## single I-for-Ta substitution in the uppermost atomic plane of Ta(110), iodine relaxes away from the ideal site
r2SCAN+rVV10 on rescaled rev-vdW-DF2 geometries results
remark: the same calculation in rev-vdW-DF2 missed its lab check on pure metals
substitutional formation energy E_f (μ_I from gaseous HI minus 1/2 H₂, μ_Ta from bulk solid Ta): -1.77 eV
energy of the impurity at this site relative to the same kind of site 4.6 Å deep (negative means more stable here): -3.56 eV

## bare W(110) following chlorine adsorption, 7.1 × 10¹⁴ cm⁻² Cl added, removal of one surface atom as W(g), simulation cell with a 0.85 nm² cross-section parallel to the surface
rev-vdW-DF2//r2SCAN+rVV10 results
remark: not checked against measurements; an upper bound
energy required for removal at the least strongly held site found, any ligands being taken from the surface: 9.35 eV